compound	system	method	remark	result
Ru occupying an Al site at the coincidence-site-lattice Σ7 (321)[1̄11] symmetric tilt boundary in CsCl-type RuAl	substituting for Al 2.2 Å from the boundary plane, one antisite atom per 1.00 nm²	r2SCAN	not checked against measurements	solute binding energy relative to a substitutional site in bulk RuAl, negative if bound 0.07 eV
Cu on the Ru site at the coincidence interface between RuAl(110) and N-terminated TiN(111)	one solute atom per 1.64 nm², matched at 13:21 surface cells, rotated by 11.3°, TiN strained by 1.7% and -1.2%	PBEsol	not checked against measurements; an idealized interface, with no sites tried inside the TiN	segregation energy at the most stable site, relative to a substitutional site in bulk RuAl (negative = favorable segregation) -0.46 eV